First-principles data

- CrFe3Ir4 [I4/mmm]: BEEF-vdW (remark: doubtful: it includes the strain energy of another functional's geometry) E_f -0.05 eV/atom
- scheelite-type ScVO4 [I41/a], Pd substituting for V, 1 in 4: HSE06 (remark: doubtful: it includes the strain energy of another functional's geometry) substitutional energy 10.40 eV
- AlP (aluminum phosphide) [P42/mnm], (001) surface plane, 15.6 Å thick film: HSE06 specific surface energy 0.92 J/m^2
- Na (sodium) [Im-3m], (111) surface plane, 14.5 Å thick film: HSE06 calculated energy band gap 0.00 eV; vs observed: bulk Na (bcc, Im-3m): band gap 0 eV (a metal, no gap)
- As2 Ga4 In1 Sb3 [I-4m2], (100) surface plane, 4.3 Å thick film: HSE06 calculated energy band gap 1.14 eV
- Ba2 N3 P1 [Cmcm], (110) surface plane, 16.4 Å thick film: vdW-DF-cx ionization energy 2.51 eV
- As1 Ba2 Cs1 Rb1 Sb1 [P4mm]: RS-DDH calculated energy band gap 1.36 eV
- Mo1 Se1 Te3 Ti1 [P3m1]: PBEsol D(E) averaged from about 0.4 eV below to about 0.4 eV above E_F 0.462 states/eV per atom
- Nb2 Ta1, slab cut parallel to the (001) plane, thickness of about 10 Å, with substitution of the outermost Nb by Ni: HSE12 D(E) averaged from about 0.2 eV below to about 0.2 eV above E_F 0.836 states/eV per atom
- F7 Fr1 Y2 [Cmmm], neutral Y self-interstitial, 30-atom host supercell: DD-RSH-CAM calculated largest gap near E_F 8.402 eV, calculated HOMO-LUMO gap 2.404 eV, total magnetic moment per cell 1 μ_B, highest spin magnetic moment among all atomic sites 0.207 μ_B
- S2 Se2 Sn1 W1 [P-6m2]: r2SCAN+D3(BJ) D(E) averaged from about 0.4 eV below to about 0.4 eV above E_F 0.278 states/eV per atom
- IrCu [C2/m], (100) surface, 10.7 Å film: HSE06 WF 4.95 eV
- Hf1 Sc2 Zn6 [P6/mmm], (10-10) surface plane, 12.9 Å thick film: HSE06 WF 4.21 eV
- B4 Co2 V1 [Immm]: PBEsol+DMFT largest lasting magnetic moment of any d shell in the paramagnetic regime 0.080 μ_B, largest instantaneous d-shell magnetic moment 1.748 μ_B, quasiparticle mass renormalization 1.243
- HfRuGa5 [P4/mmm], Ti substituting for Hf, 1 in 4: PET-MAD-S 1.6 (machine-learned potential) substitutional energy 0.23 eV
- Au2 Ba2 Ge1 Mg2 Si3 [C2]: PBEsol (remark: doubtful: it relaxed to a cell whose proportions differ from the given one's by over 8%) D(E) averaged from about 0.4 eV below to about 0.4 eV above E_F 0.285 states/eV per atom, ΔH_mix relative to BaMgAuSi2 (I-4m2) and BaMgAuGe2 (I-4m2) -0.825 meV per atom
- Mg3VO4 [Pm-3m], neutral O vacancy (next to 6 Mg), 32-atom cell: r2SCAN calculated largest gap near E_F 2.110 eV, calculated HOMO-LUMO gap 2.110 eV
- BaLa2Pt [R-3m], (11-20) surface, 6.3 Å film: PBEsol specific surface energy 0.75 J/m^2
- Re1 S4 W1, 2D sheet: HISS+SOC electron affinity (EA) 5.64 eV
- Mn4FePtNi4, (110) film, about 9 Å thick (on the ordered crystal's own axes), with Cr for the outermost Mn: r2SCAN WF 4.15 eV
- Ba4 O3 [P-43m], Sr-on-Ba substitution, 1/16 substitution: LDA (remark: doubtful: it includes the strain energy of another functional's geometry) substitutional energy -0.19 eV
- B1 C3 Ru2 [Fmm2]: PBEsol E_f 0.39 eV/atom
- ordered Zr0.5Ti0.5S2, Hf-on-Zr substitution in a sheet, 1/6 substitution: TASK ionization energy 6.61 eV
- Co1 Ni2 Pd1 [I-4m2], (100) surface plane, 3.6 Å thick film: HISS (remark: doubtful: the cells may be in different spin or electronic states, so their differences needn't come from the stated change) net magnetization 1.07 μ_B/atom
- Fe2 Mn1 Ni1 [R-3m], (11-20) surface plane, 7.3 Å thick film: PBEsol (remark: doubtful) average nearest-neighbor distance ⟨d_NN⟩ 2.389 Å, film thickness t from the outermost nuclear positions 6.296 Å, shortest nearest-neighbor distance 2.364 Å
- W6Mo [I4/mmm]: EAM (force field) modulus of rigidity (Hill average) 152.1 GPa, E_VRH 390.2 GPa, C11 501.7 GPa, C12 197.7 GPa, C13 198.1 GPa, C33 502.8 GPa
- ordered Hg0.6Zn0.4Te [Imm2], (010) surface plane, 11.2 Å thick film: r2SCAN+D3(BJ) specific surface energy 0.28 J/m^2
- Au8 Cu2 Mn1, slab cut parallel to the (110) plane, around 8 Å in thickness, indices relative to the ordered structure's axes, outermost Au exchanged for Hg: r2SCAN net magnetization 0.42 μ_B/atom
- Br4 Cl2 Mn1 Tl2 [I4/mmm]: PBEsol m_e* 0.51 m₀
- Ga1 N1 V3 [Cmcm]: PBEsol E_f -0.80 eV/atom
- Ba8Pt3Pd2 [C2/m], (110) surface, 22.9 Å film: BEEF-vdW D(E) averaged from about 0.2 eV below to about 0.2 eV above E_F 0.524 states/eV per atom
- Au1 Ni1 Sb1 Sn1 [P3m1], Ga-on-Sn substitution, 1/9 substitution: PBEsol substitutional energy 0.06 eV